Calculated properties

crystal; system; functional; remark; ΔBE(Se 3d) vs. defect-free bulk [eV]
ZnSe (zinc monoselenide); V_Zn-V_Se complex, charge -2, atom: Se with 3 Zn at 2.38 to 2.39 Å, 2.3 Å from the defect; HSE06 ΔSCF on r²SCAN geometries; such values missed their lab check, which had only other elements; -1.38